Simulation summary

We ran r2SCAN meta-GGA on the Cl_O defect in a-In-Ga-Zn-O with a cation ratio of In:Ga:Zn = 1:3:2 (on O site, pre-defect bond distances 1.82 Å to Ga and 1.99/2.00/2.02 Å to Zn) (remark: a learned potential made the glass; not checked against measurements; one site in one model; one of its charges may have a lower form; includes a lasting rearrangement of the glass) and found that its (-1/+1) defect level below the bottom of the conduction band is -0.50 eV.

We ran HSE06 hybrid DFT on interstitial O in amorphous In2O3 (at a site where it rests at charge 0 as a peroxide ion, with O bonded to In at 2.17 Å, In at 2.46 Å, In at 2.46 Å, and O bonded to In at 2.12 Å, In at 2.22 Å) (remark: a learned potential made the glass; not checked against measurements, and a related check on crystals missed; a single hole may be bound too weakly; one site in one model; may include the glass's own relaxation; includes a lasting rearrangement of the glass) and found that its (-1/0) defect level below the bottom of the conduction band is 0.43 eV and its (-1/0) defect level above the top of the valence band is 1.60 eV.

When a-In-Ga-Zn-O (In:Ga:Zn = 4:1:1) containing an O_i defect (at a site where it rests at charge 0 as a peroxide ion, with O bonded to In at 2.32 Å, In at 2.35 Å, Zn at 2.49 Å, and O bonded to In at 2.24 Å, In at 2.27 Å, In at 2.62 Å) is calculated with r2SCAN meta-GGA (remark: a learned potential made the glass; not checked against measurements, and a related check on crystals missed; the RPA puts such levels lower in energy; one site in one model; includes a lasting rearrangement of the glass), the (-2/0) defect level below the bottom of the conduction band is 0.45 eV.

We ran HSE06 (relaxed in HSE06) on a-In-Ga-Zn-O (In:Ga:Zn = 2:3:1) containing an O_i defect (where the defect of charge 0 is a peroxide species, first O coordinated to Ga at 1.97 Å and In at 2.33 and 2.57 Å, second to In at 2.28 and 2.43 Å) (remark: a learned potential made the glass; not checked against measurements, and a related check on crystals missed; one site in one model) and found that its (-1/0) defect level below the bottom of the conduction band is 0.92 eV, its (-2/-1) defect level below the bottom of the conduction band is 1.55 eV, its (-2/0) defect level above the top of the valence band is 1.66 eV, its (-1/0) defect level above the top of the valence band is 1.98 eV and its (-2/-1) defect level above the top of the valence band is 1.35 eV.